trigonal BFSe (P3m1)
functional: r2SCAN+rVV10
electron mass (in the ab plane): 0.26 m_e
electron mass (along c): 22 m_e

monoclinic NaLiRuO<sub>3</sub> (sodium lithium ruthenium oxide) (C2/m)
functional: r2SCAN meta-GGA
electron mass (at 3° from [10−1]): 9.3 m_e
electron mass (at 2° from [101]): 25 m_e

orthorhombic NaMg<sub>2</sub>TcN<sub>4</sub> (sodium magnesium technetium nitride) (Pmn2<sub>1</sub>)
functional: r2SCAN meta-GGA
electron mass (along a): 1.5 m_e
electron mass (along c): 1.6 m_e
electron mass (along b): 3.3 m_e

orthorhombic AgF<sub>3</sub> (silver fluoride) (Pnma)
functional: r2SCAN meta-GGA
electron mass (along a): 0.86 m_e
electron mass (along b): 0.99 m_e
electron mass (along c): 1.1 m_e

tetragonal Ca<sub>2</sub>Mo<sub>2</sub>O<sub>12</sub>Ra<sub>3</sub>Sr (P-4m2)
functional: r2SCAN meta-GGA
electron mass (in the ab plane): 0.93 m_e
electron mass (along c): 1.0 m_e

triclinic Cr<sub>3</sub>Ti<sub>3</sub>Nb<sub>2</sub>O<sub>16</sub> (chromium titanium niobium oxide) (P1)
functional: r2SCAN+U
electron mass (at 10° from a): 2.1 m_e
electron mass (at 10° from the normal to the ac plane): 20 m_e

Ag7NbS6 (P1)
functional: r2SCAN meta-GGA
electron mass (at 18° from c): 0.25 m_e
electron mass (at 15° from b): 0.29 m_e
electron mass (at 23° from a): 0.35 m_e

monoclinic KCeI<sub>4</sub> (potassium cerium iodide) (C2/m)
functional: r2SCAN+rVV10
electron mass (along b): 9.4 m_e